Compound; System; Theory; Platinum–ring nitrogen bond length [Å]; Length of the Pt–O(aqua) bond [Å]
Pt(C3H4N2)2(H2O)2²⁺ (aq); "square planar, singlet, ligand bound by 2 ring N, protonated at ring N ×2; ligand, in any protonation state: imidazole"; B3LYP-D4/C-PCM with no outer waters; 1.989; 2.092